DFT results

* Zr₁₆N₁₇ in P-1, triclinic: r2SCAN volume 12 Å^3/atom